## NiPtV10 (No. 2)
GAM results
remark: doubtful: it includes the strain energy of another functional's geometry
energy of mixing from V5Pt and V5Ni in the C2/m structure: 0.463 meV/atom